Simulation summary

Calculations on the reaction Ni(CH3N(CH3)CH2C(CH3)O)* → Ni* + CH3N(CH3)CH2C(CH3)O* on Ni-terminated δ-Ni2Si(100) (axes b < a < c) with harmonic transition-state theory on rev-vdW-DF2 (remark: this method missed its lab check on barriers; no saddle, as the path falls straight to the products) yield a log10(k1/s⁻¹), forward step, T = 200 °C of 8.3, a log10(k1/s⁻¹), forward step, T = 300 °C of 9.1, a log10(k1/s⁻¹), forward step, T = 400 °C of 9.6 and a log10 kb (s⁻¹ per site, unit coverages) at 300 °C of 10.0.
With harmonic transition-state theory on optB88-vdW//rev-vdW-DF2, we obtain for SiCl2F2(a) → SiCl2F(a) + F(a) on the Si-terminated (110) face of Mo3Si (remark: the same calculation in rev-vdW-DF2 missed its lab check on barriers; DFT didn't follow the whole path) a log10(k1/s⁻¹), forward step, T = 200 °C of 8.2, a log10(k1/s⁻¹), forward step, T = 300 °C of 8.8, a log10(k1/s⁻¹), forward step, T = 400 °C of 9.3, a log10 kb (s⁻¹ per site, unit coverages) at 300 °C of 2.4 and a log10 of the reaction probability per gas-surface collision at 300 °C of -3.7.
Calculations on SiF2(CH3)2* dissociation to SiF(CH3)2* + F* at the (0001) surface of ruthenium with harmonic transition-state theory on r2SCAN+rVV10//rev-vdW-DF2 (remark: the same calculation in rev-vdW-DF2 missed its lab check on barriers; DFT didn't follow the whole path) yield a log10(k1/s⁻¹), forward step, T = 200 °C of 4.9, a log10(k1/s⁻¹), forward step, T = 300 °C of 6.2, a log10(k1/s⁻¹), forward step, T = 400 °C of 7.1, a log10 kb (s⁻¹ per site, unit coverages) at 300 °C of 8.1 and a log10 of the reaction probability per gas-surface collision at 300 °C of -4.9.
With harmonic transition-state theory on rev-vdW-DF2, we obtain for the reaction RuH(PF3)3* → Ru(PF3)3* + H* on Ru/Si-terminated CsCl-type RuSi(110) (remark: this method missed its lab check on barriers) a log10(k1/s⁻¹), forward step, T = 200 °C of 3.3, a log10(k1/s⁻¹), forward step, T = 300 °C of 5.2, a log10(k1/s⁻¹), forward step, T = 400 °C of 6.5 and a log10 kb (s⁻¹ per site, unit coverages) at 300 °C of 5.5.